When a neutral F interstitial defect in MgLiN in Imm2, orthorhombic (under -2.4% of biaxial strain in the (110) plane, 24-atom cell) is calculated with PBE, the largest shift of a host atom is 0.102 Å.
We ran PBE on a neutral Sb vacancy in FeSb3 in Im-3, cubic (32-atom cell) and found that its largest shift of a host atom is 0.342 Å.
When a neutral H interstitial in ε-Ti2N in P42/mnm (24-atom cell) is calculated with PBE, the largest shift of a host atom is 0.023 Å.
When a neutral C interstitial defect in rock-salt HfN in Fm-3m, cubic (32-atom cell) is calculated with PBE, the largest shift of a host atom is 1.399 Å.
When a neutral O interstitial defect in graphite (C) in P6_3/mmc, hexagonal (36-atom cell) is calculated with rev-vdW-DF2, the largest shift of a host atom is 0.205 Å.
We ran PBEsol on a neutral H interstitial defect in Rb2MnTe2 in C2/c, monoclinic (30-atom cell) and found that its largest shift of a host atom is 0.295 Å.
We ran PBE on the neutral O self-interstitial in Mo3IrO8 in R-3, rhombohedral (24-atom cell) and found that its largest shift of a host atom is 0.867 Å.
We ran PBEsol on a neutral S interstitial in K2Sb2HfS6 in P-3 (33-atom cell) and found that its largest shift of a host atom is 0.430 Å.